Q: What does r²SCAN give for VRbB₂O₆ (space group No. 9) (metal: Li)?
A: The onset voltage of reduction relative to lithium is 2.92 V and the theoretical Li capacity of the first reduction plateau is 53 mAh/g.